Simulation summary

formula, space group, method, formation energy from the elements [eV atom⁻¹], measured
orthorhombic Na₂CdTe₂, "Ibam, #72", r2SCAN, -0.89, -
orthorhombic ordered TmGe₀.₇₅Si₀.₂₅, "Pmm2, #25", r2SCAN, -0.93, -
hexagonal BaCu, "P6₃/mmc, #194", r2SCAN+rVV10, -0.02, -
Er3Pd8Sb4, Fm-3m, r2SCAN, -0.89, -
orthorhombic Ca₃Pt₂Ga₂, "Pbcm, #57", r2SCAN, -0.94, -
wurtzite MgTe, -, r2SCAN, -1.06, "formation enthalpy -209.2 kJ/mol (wurtzite, 298 K)"
La11Au12ZnBi16, P1, HSEsol, -0.87, -
monoclinic SrMg₃Ga, "P2₁/m, #11", r2SCAN, -0.21, -